When CdMg4S3Te2 [Imm2] is calculated with DFT-PBEsol, the formation enthalpy is -1.01 eV atom⁻¹. When Mg₂WN₃ [C2/c] is calculated with SG4, the formation enthalpy is -0.76 eV atom⁻¹.